At the SevenNet-0 (machine-learned potential) level, the tetragonal ZnEuSbF(100) surface [#129] (8.5 Å thick film) shows a γ_surf of 0.45 J/m2.

According to PBEsol, the (001) surface of Zr2TiRh3 [Immm] (7.3 Å film) has a γ_surf of 1.72 J/m2.

At the r²SCAN level, the monoclinic CuFrAs(010) surface [#12] (8.3 Å thick film) shows a γ_surf of 0.65 J/m2.

According to LAK, the hexagonal MgCsBr3(10-10) surface [#194] (13.1 Å thick film) (remark: doubtful: it includes the strain energy of another functional's geometry) has a γ_surf of 0.14 J/m2.

At the optB88-vdW level, the cubic Tl2PdCl6(110) surface [#225] (13.7 Å thick film) shows a γ_surf of 0.27 J/m2.

According to r2SCAN+SOC, the tetragonal AlGaHf(100) surface [#129] (5.8 Å thick film) (remark: doubtful: it includes the strain energy of another functional's geometry) has a γ_surf of 1.81 J/m2.

At the PBEsol level, the hexagonal GeC(11-20) surface [#187] (4.8 Å thick film) shows a γ_surf of 1.89 J/m2.

At the r²SCAN level, the tetragonal Pt7Ti(100) surface [#139] (5.8 Å thick film) shows a γ_surf of 2.26 J/m2.

At the PBEsol level, the (100) surface of Zr2TiN [Immm] (6.6 Å film) shows a γ_surf of 2.44 J/m2.

According to LDA, the (11-20) surface of NaGeP [P63mc] (9.0 Å film) (remark: doubtful: it includes the strain energy of another functional's geometry) has a γ_surf of 0.83 J/m2.

According to LDA, the orthorhombic Pb5S3SeTe(100) surface [#44] (4.3 Å thick film) (remark: doubtful: it includes the strain energy of another functional's geometry) has a γ_surf of 0.32 J/m2.

At the r2SCAN+SOC level, the (110) surface of Cu2HgGeSe2Te2 [Fmm2] (6.0 Å film) (remark: doubtful: it includes the strain energy of another functional's geometry) shows a γ_surf of 0.46 J/m2.

According to SevenNet-0 (machine-learned potential), the (010) surface of Mg2ZnO3 [Ama2] (4.0 Å film) has a γ_surf of 0.81 J/m2.

According to AM05, the trigonal Sn2CuAuPd(11-20) surface [#156] (6.6 Å thick film) (remark: doubtful: it includes the strain energy of another functional's geometry) has a γ_surf of 0.96 J/m2.

At the PBEsol level, the monoclinic K2TeSe3(001) surface [#14] (18.8 Å thick film) shows a γ_surf of 0.12 J/m2.

According to HSE06, the orthorhombic GaNi2Ca2C(100) surface [#71] (4.0 Å thick film) (remark: doubtful: it includes the strain energy of another functional's geometry) has a γ_surf of 1.29 J/m2.

At the r²SCAN level, the orthorhombic Ag4Au3(010) surface [#71] (4.1 Å thick film) shows a γ_surf of 1.07 J/m2.

According to HSE06, the double perovskite WMgCa2O6(010) surface (11.1 Å thick film) has a γ_surf of 1.37 J/m2.

According to HSE12s+SOC, the trigonal BiNa3(10-10) surface [#165] (13.5 Å thick film) (remark: doubtful: it includes the strain energy of another functional's geometry) has a γ_surf of 0.36 J/m2.

At the HSE06 level, the monoclinic Fe2Ca2Ge2N(010) surface [#12] (7.9 Å thick film) (remark: doubtful: it includes the strain energy of another functional's geometry) shows a γ_surf of 1.45 J/m2.

At the r²SCAN level, the monoclinic AuLiS2(100) surface [#12] (13.4 Å thick film) shows a γ_surf of 0.23 J/m2.

According to PBEsol, the orthorhombic GaNi2Ge2(100) surface [#59] (6.0 Å thick film) has a γ_surf of 1.03 J/m2.

At the r²SCAN level, the tetragonal PbSrSe2(110) surface [#123] (9.2 Å thick film) (remark: doubtful) shows a γ_surf of 0.29 J/m2.

At the r2SCAN+rVV10 level, the cubic ZnNi2Mn(110) surface [#225] (6.0 Å thick film) shows a γ_surf of 2.24 J/m2.